DFT results

CaMn5Br12 [C2/m] by r²SCAN+U+rVV10 → μ_0M_s 0.12 T